DFT results

Q: What does r2SCAN give for hydrogen interstitial defect in a-In-W-O, In/W = 5/1 (avg. over sites) (remark: a learned potential made the glass; not checked against measurements; in r2SCAN it would probably ionise first at some sites)?
A: The min. single-hop energy barrier for hydroxyl formation from H bound to metal, charge state -1 is 1.00 eV and the lowest barrier for a single H hop between metal atoms, charge state -1 is 0.65 eV.

Task: estimate the HSE06 result for interstitial H in amorphous In-Si-Zn oxide (In:Si:Zn = 3:1:2) (mean over 6 sites with 2 In + 1 Zn around the hydroxyl's O) (remark: a learned potential made the glass; not checked against measurements).
Answer: smallest single-jump barrier for the proton to move to another O, charge +1 0.72 eV

Q: What does DD-PBE0 give for amorphous indium gallium zinc oxide (In:Ga:Zn = 2:1:3 in atomic ratio) with interstitial oxygen (avg. over sites) (remark: a learned potential made the glass; not checked against measurements; it may sooner change its charge at most sites; a lower hop is often missed)?
A: The lowest single-hop barrier (charge 0, the O-O bond passes to another pair of O) is 1.57 eV.

Task: estimate the DD-PBE0 result for O-vacancy defect in amorphous SnO₂ (avg. over sites) (remark: a learned potential made the glass; not checked against measurements; only 6 of 24 sites gave a value; in r2SCAN it would probably ionise first at most sites; a larger cell would probably lower r2SCAN's barrier at most sites).
Answer: Em,min for one vacancy hop, q = 0 2.16 eV

Task: estimate the HSE06 result for the fluorine-on-oxygen substitutional defect in amorphous indium-gallium-zinc oxide (In:Ga:Zn molar ratio of 2:1:2) (avg. over sites) (remark: a learned potential made the glass; not checked against measurements; a lower hop is often missed; one hop doesn't show how mobile it is).
Answer: lowest single-hop migration barrier of F, charge +1 1.46 eV

Task: estimate the HSE06 result for a-InGaZnO₄ (cooled at 270 K/ps) with interstitial Cl (avg. over sites) (remark: a learned potential made the glass; not checked against measurements; a lower hop is often missed; one hop doesn't show how mobile it is).
Answer: lowest single-hop migration barrier of Cl, charge -1 0.96 eV

Q: What does r2SCAN give for amorphous indium gallium zinc oxide (In:Ga:Zn = 10:1:1 in atomic ratio) with interstitial chlorine (avg. over sites) (remark: a learned potential made the glass; not checked against measurements; a lower hop is often missed; one hop doesn't show how mobile it is)?
A: The lowest single-hop migration barrier of Cl, charge -1 is 1.90 eV.

Task: estimate the r2SCAN result for amorphous indium tin zinc oxide (In:Sn:Zn = 3:1:2 in atomic ratio) with interstitial hydrogen (avg. over sites) (remark: a learned potential made the glass; not checked against measurements).
Answer: smallest single-jump barrier for the proton to move to another O, charge +1 0.60 eV